Simulation summary

Crystal  Space group  Case  Method  Remark  Result
amorphous SiO2 with 4.1 OH per nm²  -  RuO4 adsorbed on a full inhibitor layer of benzotriazole (bound by benzotriazole + OH* → C6H4N3* + H2O; 2.1 per nm²), less one molecule per cell,, 1.45 nm² cell  transition-state theory on rev-vdW-DF2//r2SCAN+rVV10  not checked against measurements; one patch of a glass that a learned potential made; the reference layer relaxed to a lower form; the slab has a lower form; with estimated vibrations  Arrhenius activation energy of molecular desorption (250 °C) 0.28 eV; log10 of the rate constant of molecular desorption in s⁻¹ (150 °C) 12.1; log10 of the rate constant of molecular desorption in s⁻¹ (250 °C) 12.8
a-In-Ga-O (cation ratio In:Ga = 1:5)  -  Ga atom (bonded to 5 O; 3.70 Å from the defect) at an O vacancy holding two H (charge +2; as one H on metal and a hydroxyl; the missing O was bonded to 3 Ga; nearest metals Ga at 2.0 Å, Ga at 2.2 Å, Ga at 2.6 Å, Ga at 3.2 Å and Ga at 3.4 Å)  r²SCAN  such values missed their lab check; a learned potential made the glass  quadrupole coupling C_Q of ⁷¹Ga 20.1 MHz; field-gradient asymmetry η 0.88
4H-SiC  P63mc  Nb on C's site, 4H polytype, quasi-cubic (k) C site, charge +2, 1 unpaired electron, Nb relaxed off the site  HSE06 (partly with r2SCAN force constants) + T-matrix  not checked against measurements; the defect's scattering is probably a little low; a weak resonance can come from the cell's size; leaves out scattering by the defect's spin or reorientation; from a small supercell, whose images affect the defect strongly  resonant phonon-scattering frequency 4.6 THz
clean (111) surface of copper  -  reaction [C5HF6O2]* + HfCp(NMe2)3 → NMe2* + [C5HF6O2]Hf(C5H5)(NMe2)2* (HfCp(NMe2)3 = (cyclopentadienyl)tris(dimethylamido)hafnium) at a full inhibitor layer of hexafluoroacetylacetone (enol) (bound by Hhfac → C5HO2F6* + ½ H2; 2.7 per nm²), A = 1.48 nm² per cell  optB88-vdW//r2SCAN+rVV10  not checked against measurements; from a constrained structure, not a true saddle  transition-state energy (relative to the separated reactants) 1.20 eV; activation barrier (from the adsorbed state) 2.05 eV
initially bare TiN(100), then modified (N replaced by 2 O: 1.4 per nm²)  -  recoil ejection of TiO from the surface, kick along the outward normal to the group TiO as a whole, which has 4 Ti-N and 1 Ti-O bonds to the surface and whose Ti lies 1.65 Å below the highest atom, 0.71 nm² cell at 0 K, one trajectory after a recoil of 7.51 eV  r2SCAN molecular dynamics  -  force pulling the TiO back (at 12.66 fs) 3.53 eV/Å; force pulling the TiO back (at 23.31 fs) 3.91 eV/Å; force pulling the TiO back (at 39 fs) 3.40 eV/Å; force pulling the TiO back (at 58.65 fs) 1.76 eV/Å; force pulling the TiO back (at 86.72 fs) 0.98 eV/Å; force pulling the TiO back (at 123.21 fs) 0.54 eV/Å
the reaction SiCl3CH3* → CH3* + SiCl3* on Si-terminated hexagonal MoSi2(10-11)  -  -  r2SCAN+rVV10//rev-vdW-DF2  the same calculation in rev-vdW-DF2 missed its lab check  activation barrier from the adsorbed reactant 2.17 eV; energy of the transition state relative to the gas-phase reactant 1.70 eV
amorphous mixed oxide of indium, gallium and zinc in the atomic proportions 5:1:3  -  O atom (bonded to 2 In and 2 Zn; 3.21 Å from the defect) (the lower in coupling of 2 such) at an O vacancy holding one H (charge +1; as H on metal; the missing O was bonded to 3 In and 1 Zn; nearest metals Zn at 1.8 Å, In at 2.2 Å, In at 2.3 Å, In at 2.5 Å and In at 3.6 Å)  HSE06 on r2SCAN geometries  such values missed their lab check; a learned potential made the glass  quadrupole coupling C_Q of ¹⁷O 3.22 MHz
polar o-phase of ZrO$_{2}$ (Pca2₁)  -  film orientation (111), biaxial strain -1%, domain state: single, tensor axes: 1 = long axis, 3 = P direction from the fluorite reference  DFT-LDA  not checked against measurements  elastic constant C44 89 GPa; elastic constant C55 99 GPa; elastic constant C66 137 GPa